DFT results

PBEsol run on Ge2AlTaO6 in P4/mmm (remark: doubtful) finished: hole effective mass (harmonic mean over directions) = 0.438 m0